{"compound": "CuPd", "space_group": "Pm-3m", "system": "in tension along [111], other stresses relaxed", "method": "DFT-r2SCAN", "remark": "past the first instability in r2SCAN", "d(Cu–Pd) of the most stretched bond at tensile strain ε = 10% [Å]": 2.839, "d(Cu–Pd) of the most stretched bond at tensile strain ε = 12.5% [Å]": 2.903, "d(Cu–Pd) of the most stretched bond at tensile strain ε = 15% [Å]": 2.968, "d(Cu–Pd) of the most stretched bond at tensile strain ε = 17.5% [Å]": 3.032, "d(Cu–Pd) of the most stretched bond at tensile strain ε = 20% [Å]": 3.097, "d(Cu–Pd) of the most stretched bond at tensile strain ε = 22.5% [Å]": 3.161}